Calculated properties

Compound, Symmetry, Case, Functional, Bulk modulus K [GPa]
YTiB4, Pmma, 2 + 2 superlattice, DFT (PBEsol), 206
K3H2F, Immm, -, HSE06 hybrid DFT, 19
TaIrAuNi, "I-4m2, tetragonal", -, DFT (PBEsol), 269
Ti₃CuZn₂, "P4/mmm, tetragonal", -, MACE-MPA-0 (machine-learned potential), 116
HfCoGe₂Si₂, "R3m, rhombohedral", -, DFT (PBEsol), 139
ordered Ba₀.₂₅Sr₀.₅Ca₀.₂₅O, "Cmmm, orthorhombic", -, rigid-ion Morse (force field), 79
Ga3Al4P6Sb, R3m, -, DFT (PBEsol), 79
Ba₃Mg₃Pd₃ZnCd₂, "Cm, monoclinic", -, DFT (PBEsol), 38
BaAu₃Si, "I4mm, tetragonal", -, PET-MAD-S 1.6 (machine-learned potential), 75
MgLuZn, "P-62m, hexagonal", -, r2SCAN meta-GGA, 63
Au₃TaSSe₃, "R3m, rhombohedral", -, DFT (PBEsol), 37
ReOs, "Pmma, orthorhombic", -, PET-OMAD-S (machine-learned potential), 361
BeCu2SnSe3S, P1, -, DFT (PBEsol), 73
ordered Cd₀.₅Hg₀.₂₅Zn₀.₂₅Te, "Pm, monoclinic", -, DFT (PBEsol), 43
NbPd, "P4/mmm, tetragonal", -, r2SCAN meta-GGA, 207
La₂Ge₂Te, "R-3m, rhombohedral", -, PET-OMAD-S (machine-learned potential), 58
MgAg2SnSe4, I-42m, -, DFT (PBEsol), 52
AgGaAl5, P4/mmm, -, HSE06 hybrid DFT, 74
Cu₂HgGeS₂Se₂, "C2, monoclinic", -, DFT (PBEsol), 72
ordered TiS₁.₇₅Te₀.₂₅, "R3m, rhombohedral", -, r2SCAN meta-GGA, 49
Cd2HgZn2Te5, R3m, -, PET-OMAD-S+D3(BJ) (machine-learned potential), 48
Cs₂AcLaS₃O, "Pm, monoclinic", -, DFT (PBEsol), 35
Rb2Na2STe, P4mm, -, DFT (PBEsol), 20
ordered Hf₀.₈Zr₀.₂S₁.₂Se₀.₈, "P3m1, trigonal", -, PET-MAD-S 1.6+D3(BJ) (machine-learned potential), 36